{"compound": "divanadium phosphide", "space_group": "Pnma, No. 62", "system": "Hf on the vanadium site (Hf_V) (13-fold site), 1 out of 16", "method": "PBEsol+DMFT", "maximum PM-phase persistent d-shell moment [μB]": 0.261, "largest instantaneous d-shell moment m_inst [μB]": 1.880}
{"compound": "SiBiTe₃", "space_group": "R-3, No. 148", "system": "2D form, 2 monolayers", "method": "r²SCAN+D3(BJ)", "cleavage energy [J/m2]": 0.3}
{"compound": "CoRuAg3Cu3", "space_group": "P2/m", "method": "DFT-r2SCAN", "remark": "doubtful", "ΔH_f [eV/atom]": 0.3}
{"compound": "CaZn4Si3", "space_group": "P4/mmm", "system": "neutral Ca vacancy, 32-atom cell, from the pure elements", "method": "r²SCAN+rVV10", "formation enthalpy [eV]": 2.7}
{"compound": "SrZnSi", "space_group": "P6₃/mmc, No. 194", "system": "neutral interstitial C atom (Cᵢ), 24-atom supercell", "method": "AM05", "remark": "doubtful: the average over energy may be far from the value at the Fermi level itself, and can even change the other way", "density of states N(E) averaged over approximately E_F ± 0.4 eV [states/eV per atom]": 0.292}
{"compound": "Y₃Ag₂Si₄", "space_group": "C2/m, No. 12", "system": "(010)-oriented surface, slab thickness = 6.3 Å", "method": "HSE12s+SOC", "density of states N(E) averaged over approximately E_F ± 0.2 eV [states/eV per atom]": 0.352}
{"compound": "Ba₂HgSbBi", "space_group": "Cmc2₁, No. 36", "method": "DFT-HSE06", "calculated electronic band gap [eV]": 0.3}
{"compound": "LaPt2B", "space_group": "P3212", "system": "Sr substituting for La, 1 in 9", "method": "r²SCAN+SOC", "density of states N(E) averaged over approximately E_F ± 0.4 eV [states/eV per atom]": 0.273}
{"compound": "CuZrI₆", "space_group": "C2, No. 5", "system": "neutral missing I atom (VI) (next to 1 Zr), 32-atom cell, μ_i = μ_i(pure element)", "method": "rVV10", "formation enthalpy [eV]": 1.0}
{"compound": "TiCoGe", "space_group": "Pnma, No. 62", "method": "DFT-PBEsol", "softest optical mode frequency at q = 0 (negative if unstable) [cm-1]": 88.18}
{"compound": "PdPt₅AlIn", "space_group": "Immm, No. 71", "method": "DFT-HSE06", "bulk modulus B [GPa]": 222}
{"compound": "Pt₃NiAl₅", "space_group": "P3m1, No. 156", "system": "neutral Al antisite on the Ni site (AlNi), 36-atom cell, μ_i = μ_i(pure element)", "method": "PET-OMat-S (machine-learned potential)", "formation enthalpy [eV]": -1.4}